First-principles data

* bare (110) surface of RuAl, ordered monolayer of the phosphonic acid C6H6F9O3P (R-PO(OH)2 → RPO3H* + ½ H2, R = 1H,1H,2H,2H-perfluorohexyl), molecules packed at 2.28 per nm², 2 to a cell: r2SCAN+rVV10 on rev-vdW-DF2 geometries (remark: not checked against measurements; r2SCAN+rVV10's magnetism here may be an artefact) reaction energy per molecule (from the uncoated surface and the gas, negative if favourable) -2.54 eV, work function of the uncoated surface 4.82 eV
* bare β-Ga2O3(010), ordered monolayer of the thiol C6H6S (R-SH → RS* + H*, R = phenyl, H* on a surface anion), 4.37 molecules per nm², 3 per cell: rev-vdW-DF2 (remark: not checked against measurements; the uncoated surface has a lower, rebuilt form) reaction energy per molecule (from the uncoated surface and the gas, negative if favourable) -2.16 eV, reaction energy per area (from the uncoated surface and the gas, negative if favourable) -9.4 eV/nm²
* clean rutile TiO2(110), ordered monolayer of the amine C12H27N (R-NH2 → RNH2*, R = dodecyl), molecules packed at 2.61 per nm², 1 to a cell: optB88-vdW on rev-vdW-DF2 geometries (remark: not checked against measurements; sensitive to the slab's thickness) reaction energy per molecule (from the uncoated surface and the gas, negative if favourable) -2.78 eV
* Pt(111) (clean surface), ordered monolayer of the carboxylic acid C11H5F17O2 (R-COOH → RCOO* + ½ H2, R = 1H,1H,2H,2H-perfluorodecyl), molecules packed at 2.5 per nm², 1 to a cell: r2SCAN+rVV10 on rev-vdW-DF2 geometries (remark: not checked against measurements) reaction energy per molecule (from the uncoated surface and the gas, negative if favourable) -1.13 eV, work function of the uncoated surface 5.84 eV
* Cu(100) (clean surface), ordered monolayer of the thiol C6H5F9S (R-SH → RS* + ½ H2, R = 1H,1H,2H,2H-perfluorohexyl), molecules packed at 3.16 per nm², 1 to a cell: optB88-vdW on rev-vdW-DF2 geometries (remark: not checked against measurements; without the metal adatoms that real thiolates bind) reaction energy per molecule (from the uncoated surface and the gas, negative if favourable) -2.04 eV
* Ta(110) (clean surface), ordered monolayer of the phosphonic acid C6H2F5O3P (R-PO(OH)2 → RPO3H* + ½ H2, R = pentafluorophenyl), molecules packed at 4.35 per nm², 2 to a cell: rev-vdW-DF2 (remark: not checked against measurements) reaction energy per molecule (from the uncoated surface and the gas, negative if favourable) -3.29 eV, reaction energy per area (from the uncoated surface and the gas, negative if favourable) -14.3 eV/nm², work function of the uncoated surface 4.98 eV
* bare tetragonal SrTiO3(001), TiO2-ended, ordered monolayer of the amine C8H19N (R-NH2 → RNH2*, R = octyl), molecules packed at 3.3 per nm², 1 to a cell: rev-vdW-DF2 (remark: not checked against measurements) reaction energy per molecule (from the uncoated surface and the gas, negative if favourable) -1.75 eV, reaction energy per area (from the uncoated surface and the gas, negative if favourable) -5.8 eV/nm²
* bare (10-10) surface of GaN, ordered monolayer of the carboxylic acid C12H25NO2 (R-COOH → RCOO* + H*, R = 11-aminoundecyl, H* on a surface anion), molecules packed at 2.43 per nm², 2 to a cell: rev-vdW-DF2 (remark: not checked against measurements) reaction energy per molecule (from the uncoated surface and the gas, negative if favourable) -4.24 eV, reaction energy per area (from the uncoated surface and the gas, negative if favourable) -10.3 eV/nm²
* Ir(111) (clean surface), ordered monolayer of the carboxylic acid C5H10O2 (R-COOH → RCOO* + ½ H2, R = butyl), molecules packed at 5.24 per nm², 1 to a cell: optB88-vdW on rev-vdW-DF2 geometries (remark: not checked against measurements; a thicker slab probably binds a little more strongly) reaction energy per molecule (from the uncoated surface and the gas, negative if favourable) -1.22 eV
* Au(111) (clean surface), ordered monolayer of the carboxylic acid C12H22O2 (R-COOH → RCOO* + ½ H2, R = undec-10-enyl), molecules packed at 4.58 per nm², 1 to a cell: BEEF-vdW on rev-vdW-DF2 geometries (remark: not checked against measurements; without the herringbone reconstruction) reaction energy per molecule (from the uncoated surface and the gas, negative if favourable) -0.14 eV, work function of the uncoated surface 5.34 eV
* bare TiN(100), ordered monolayer of the carboxylic acid C7HF5O2 (R-COOH → RCOO* + ½ H2, R = pentafluorophenyl), 3.2 molecules per nm², 2 per cell: r2SCAN+rVV10 on rev-vdW-DF2 geometries (remark: not checked against measurements) reaction energy per molecule (from the uncoated surface and the gas, negative if favourable) -3.03 eV, work function of the uncoated surface 2.79 eV
* clean rutile SnO2(110), ordered monolayer of the alcohol C8H18O (R-OH → RO* + H*, R = octyl, H* on a surface anion), molecules packed at 2.33 per nm², 1 to a cell: optB88-vdW on rev-vdW-DF2 geometries (remark: not checked against measurements; sensitive to the slab's thickness) reaction energy per molecule (from the uncoated surface and the gas, negative if favourable) -2.71 eV
* α-quartz SiO2(10-10) with 7.6 vicinal silanols per nm², ordered monolayer of the silanetriol C4H12O3Si (O-H* + R-Si(OH)3 → O-Si(OH)2R* + H2O, R = butyl), 3.82 molecules per nm², 1 per cell: rev-vdW-DF2 (remark: not checked against measurements; the silanes aren't cross-linked) reaction energy per molecule (from the uncoated surface and the gas, negative if favourable) -0.85 eV, reaction energy per area (from the uncoated surface and the gas, negative if favourable) -3.2 eV/nm²
* bare monoclinic ZrO2(001), ordered monolayer of the amine C6H7N (R-NH2 → RNH2*, R = phenyl), 2.48 molecules per nm², 2 per cell: rev-vdW-DF2 (remark: not checked against measurements; the surface may rebuild to a lower form; includes a rearrangement of the surface) reaction energy per molecule (from the uncoated surface and the gas, negative if favourable) -1.63 eV, reaction energy per area (from the uncoated surface and the gas, negative if favourable) -4.0 eV/nm²
* bare Ru(10-10), ordered monolayer of the phosphonic acid C8H19O3P (R-PO(OH)2 → RPO3H* + ½ H2, R = octyl), 4.36 molecules per nm², 1 per cell: optB88-vdW on rev-vdW-DF2 geometries (remark: not checked against measurements) reaction energy per molecule (from the uncoated surface and the gas, negative if favourable) -3.36 eV
* adsorbate-free hexagonal-phase La2O3(0001), ordered monolayer of the carboxylic acid C13H26O2 (R-COOH → RCOO* + H*, R = dodecyl, H* on a surface anion), molecules packed at 4.99 per nm², 2 to a cell: BEEF-vdW on rev-vdW-DF2 geometries (remark: not checked against measurements; includes a rearrangement of the surface) reaction energy per molecule (from the uncoated surface and the gas, negative if favourable) -1.43 eV
* bare (100) surface of MgO, ordered monolayer of the carboxylic acid C13H26O2 (R-COOH → RCOO* + H*, R = dodecyl, H* on a surface anion), molecules packed at 4.55 per nm², 2 to a cell: BEEF-vdW on rev-vdW-DF2 geometries (remark: not checked against measurements) reaction energy per molecule (from the uncoated surface and the gas, negative if favourable) -2.07 eV
* bare θ-TaN(0001), ending in Ta, ordered monolayer of the amine C6H7N (R-NH2 → RNH2*, R = phenyl), molecules packed at 3.84 per nm², 2 to a cell: optB88-vdW on rev-vdW-DF2 geometries (remark: not checked against measurements; the uncoated surface has a lower, rebuilt form; a ring has leant over, and binds through its carbons) reaction energy per molecule (from the uncoated surface and the gas, negative if favourable) -2.22 eV
* Rh(111) (clean surface), ordered monolayer of the phosphonic acid C6H2F5O3P (R-PO(OH)2 → RPO3H* + ½ H2, R = pentafluorophenyl), molecules packed at 4.02 per nm², 2 to a cell: r2SCAN+rVV10 on rev-vdW-DF2 geometries (remark: not checked against measurements) reaction energy per molecule (from the uncoated surface and the gas, negative if favourable) -2.34 eV, work function of the uncoated surface 5.25 eV
* adsorbate-free β-phase Mo2N(001), ordered monolayer of the phosphonic acid C8H19O3P (R-PO(OH)2 → RPO3H* + ½ H2, R = octyl), molecules packed at 3.69 per nm², 2 to a cell: rev-vdW-DF2 (remark: not checked against measurements; r2SCAN+rVV10's magnetism here may be an artefact; the uncoated surface has a lower, rebuilt form; protons moved, so the layer isn't quite the equation's product) reaction energy per molecule (from the uncoated surface and the gas, negative if favourable) -3.76 eV, reaction energy per area (from the uncoated surface and the gas, negative if favourable) -13.9 eV/nm²
* Si(100)-(2×1), with one H on each dimer atom, ordered monolayer of the alkene C9H10 (Si-H* + R-CH=CH2 → Si-CH2CH2R*, R = benzyl), 3.38 molecules per nm², 2 per cell: rev-vdW-DF2 (remark: not checked against measurements) reaction energy per molecule (from the uncoated surface and the gas, negative if favourable) -1.82 eV, reaction energy per area (from the uncoated surface and the gas, negative if favourable) -6.1 eV/nm²
* adsorbate-free wurtzite-structure ZnO(10-10), ordered monolayer of the thiol C11H25NS (R-SH → RS* + H*, R = 11-aminoundecyl, H* on a surface anion), molecules packed at 3.98 per nm², 2 to a cell: optB88-vdW on rev-vdW-DF2 geometries (remark: not checked against measurements) reaction energy per molecule (from the uncoated surface and the gas, negative if favourable) -3.20 eV
* bare (110) surface of RuO2, ordered monolayer of the sulfonic acid C4H10O3S (R-SO3H → RSO3* + H*, R = butyl, H* on a surface anion), molecules packed at 5.1 per nm², 2 to a cell: r2SCAN+rVV10 on rev-vdW-DF2 geometries (remark: not checked against measurements; r2SCAN+rVV10's magnetism here may be an artefact; not every molecule is bonded to the surface; without spin, though the layer may be magnetic) reaction energy per molecule (from the uncoated surface and the gas, negative if favourable) -2.33 eV
* bare Mo(110), ordered monolayer of the sulfonic acid C6H6O3S (R-SO3H → RSO3* + ½ H2, R = phenyl), 4.09 molecules per nm², 2 per cell: BEEF-vdW on rev-vdW-DF2 geometries (remark: not checked against measurements) reaction energy per molecule (from the uncoated surface and the gas, negative if favourable) -2.48 eV, work function of the uncoated surface 4.80 eV